Computed values

[r²SCAN+rVV10//PBE0-D3(BJ)] gas-phase reaction Rh(acac)3 → Rh(acac)2(CH3) + CH3C(O)CHCO, acac: acetylacetonate (remark: not checked against measurements): ΔH_298K of reaction = 213.6 kJ/mol
[DFT-HSE06] α-quartz SiO2, Mg_{Si}–As_{Si}, spin-1/2 center with charge 0 and roughly C1 symmetry (remark: HSE06, which gave the structure, may spread the hole too far): combined contribution of all arsenic atoms to the net spin magnetisation = 0.00 electrons, combined contribution of all magnesium atoms to the net spin magnetisation = -0.01 electrons, combined contribution of all oxygen atoms to the net spin magnetisation = 1.01 electrons, combined contribution of all silicon atoms to the net spin magnetisation = 0.00 electrons
[rev-vdW-DF2] SiH4* + Cl* → SiH3* + HCl* step on the (111) surface of Cu: r(Si···H) of the scissile bond in the transition structure = 2.05 Å, H-Cl bond length in the transition state (forming bond) = 1.55 Å, ν_imag of the transition state (magnitude, slab frozen) = 653 1/cm, net QTAIM charge on the adsorbate in the transition state = -0.28 e, zero-point energy correction to the forward activation energy = -0.11 eV
[rev-vdW-DF2] CH3C(CH)CH2* + O* → CH3C(CH)CH* + OH* step on the (110) surface of W (remark: this method missed its lab check): ΔE‡ from the separately adsorbed reactants = 1.28 eV
[transition-state theory on PBE0-D3(BJ)] the gas-phase reaction Ge(NEtMe)4 → GeH(NEtMe)3 + MeN=CHMe (remark: not checked against measurements): log10 of the high-pressure-limit unimolecular rate constant k∞ in s⁻¹ at 200 °C = -17.8, log10 of the high-pressure-limit unimolecular rate constant k∞ in s⁻¹ at 300 °C = -12.3, log10 of the high-pressure-limit unimolecular rate constant k∞ in s⁻¹ at 400 °C = -8.4
[ωB97M-V//r²SCAN+rVV10] amorphous HfO2 with 6.7×10¹⁴ OH/cm², reaction O-[C6H11]* + HfCl4 → O-HfCl3* + [C6H11]Cl at a full inhibitor layer of 3-hexyne (bound by hexyne + H* → C6H11*; 2.5 per nm²), 1.19 nm² supercell (remark: not checked against measurements; one patch of a glass that a learned potential made; the separated products may be too high): ΔE_r for non-interacting reactants going to non-interacting products = -0.65 eV
[transition-state theory on HSE06-D3(BJ)//r²SCAN+rVV10] model native oxide of Cu: Cu2O(100), bridging OH coverage 5.6 per nm², reaction O-H* + Hf(NMe2)4 → O-Hf(NMe2)3* + HNMe2 (Hf(NMe2)4 = tetrakis(dimethylamido)hafnium) at a full inhibitor layer of ethanol (bound by EtOH + OH* → C2H5O* + H2O; 5.6 per nm²), less one molecule per cell,, 1.43 nm² slab cell, gas phase at 10 Pa (remark: not checked against measurements; with estimated vibrations): Arrhenius activation energy of the surface reaction starting from the adsorbed state at 250 °C = 1.18 eV, log k (base 10, k in s⁻¹) for the surface reaction from the adsorbed state at 250 °C = -2.5, log10 of the reverse rate constant in s⁻¹ at 250 °C = 7.3, decadic logarithm of the reaction probability per incident molecule at 250 °C = -15.7
[DFT-r2SCAN] diamond cubic Si [Fd-3m], Sb on Si's site next to interstitial C, charge -1, Cs symmetry, local vibrational mode: the 2nd highest of 3: harmonic isotopic shift Δν relative to ¹²C on ¹³C labeling of the defect's C atom = -25.4 1/cm, isotopic shift Δν in the harmonic approximation (³⁰Si relative to ²⁸Si at a site 1.79 Å from the C of the defect) = -4.5 1/cm